DFT results

Compound & Symmetry & Theory & Formation enthalpy [eV atom⁻¹] \\
\hline
MgNiO3 & R-3 & r2SCAN+rVV10 & -1.81 \\
GaGeSiP & Cc & r2SCAN+rVV10 & -0.19 \\
Cd$_{5}$I$_{4}$P$_{2}$ & C222, No. 21 & r2SCAN+rVV10 & -0.43 \\
praseodymium borate (PrBO$_{3}$) & C2/c, No. 15 & HSE06 hybrid DFT & -3.15 \\